hybrid DFT (HSE06) predicts that CsRb$_2$MnO$_4$ (I$\bar{4}$2m, No. 121) has a calculated minimum direct band gap of 3.86 eV.
hybrid DFT (HSE06) gives BaIn$_2$(P$_2$O$_7$)$_2$ (C2/c, No. 15) a calculated minimum direct band gap of 6.26 eV and a calculated E$_g$ (with SOC) of 6.19 eV.
hybrid DFT (HSE06) predicts that CaLaPuN3 (P21/m) has a calculated minimum direct band gap of 1.31 eV.
hybrid DFT (HSE06) predicts that PaTl$_3$Po$_4$ (Cmmm, No. 65) has a calculated minimum direct band gap of 0.83 eV, a calculated E$_g$ (with SOC) of 0.17 eV and a calculated direct gap E$_g$,dir with spin-orbit coupling included of 0.36 eV.
hybrid DFT (HSE06) gives Ba4U3O10 (C2) a calculated minimum direct band gap of 1.71 eV.
hybrid DFT (HSE06) predicts that C10H8Dy2N4O14S (C2/c) (remark: 4f levels left out) has a calculated minimum direct band gap of 4.52 eV.
DFT (r2SCAN) predicts that CaInF$_5$ (Immm, No. 71) has a calculated minimum direct band gap of 6.06 eV.
hybrid DFT (HSE06) predicts that CsAsO$_3$ (P2$_1$/c, No. 14) has a calculated minimum direct band gap of 5.61 eV and a calculated E$_g$ (with SOC) of 5.53 eV.
hybrid DFT (HSE06) gives AcPtGeO$_6$ (P312, No. 149) a calculated minimum direct band gap of 0.91 eV.
hybrid DFT (HSE06) gives Rb$_3$TlS$_3$ (C2/m, No. 12) a calculated minimum direct band gap of 2.86 eV, a calculated E$_g$ (with SOC) of 2.85 eV and a calculated direct gap E$_g$,dir with spin-orbit coupling included of 2.85 eV.
hybrid DFT (HSE06) predicts that Li2Pb9(P4O13)2(P2O7)2 (P-1) has a calculated minimum direct band gap of 5.31 eV, a calculated E$_g$ (with SOC) of 4.90 eV and a calculated direct gap E$_g$,dir with spin-orbit coupling included of 4.93 eV.
DFT (r2SCAN) predicts that Ca2GeP2 (Cmc21) has a calculated minimum direct band gap of 0.83 eV.
hybrid DFT (HSE06) gives formic acid (CH2O2) (Pna21) a calculated minimum direct band gap of 7.10 eV and a calculated E$_g$ (with SOC) of 6.93 eV.
DFT (r2SCAN) predicts that PtSr2SbO6 (C2/m) has a calculated minimum direct band gap of 0.72 eV and a calculated E$_g$ (with SOC) of 0.40 eV.
hybrid DFT (HSE06) predicts that ZnFeO(AsO$_4$) (P2$_1$2$_1$2$_1$, No. 19) has a calculated minimum direct band gap of 3.59 eV.
r²SCAN+rVV10 predicts that MoTe$_3$ (P2$_1$/c, No. 14) has a calculated minimum direct band gap of 0.21 eV and a calculated E$_g$ (with SOC) of 0.14 eV.